pristine wurtzite ZnO(10$\bar{1}$0), surface Zn atom (bonded to 3 O, and to Cl of the adsorbate; level with the adsorbate-free surface's top heavy atom; one of 3 alike) beside the adsorbed product of the step SiCl3* → SiCl2* + Cl* (earlier: Si2Cl6 dissociates at its bond to SiCl3; SiCl3 = trichlorosilyl), θ = 0.75 nm⁻² by HSE06 ΔSCF on r2SCAN+rVV10 geometries (remark: its lab check passed, but had no case like this; its calibration, in a metal, may not carry over; the product may have lower forms) => BE(Zn 2p3/2) relative to E$_{vac}$ of the surface prior to adsorption (single-line experimental calibration) 1026.40 eV